Computed values

Calculations on Cr2Br5 in C2/c, no. 15 with DFT (PBE) yield a ⟨d⟩ from the Br site to its 2 NNs of 2.539 Å.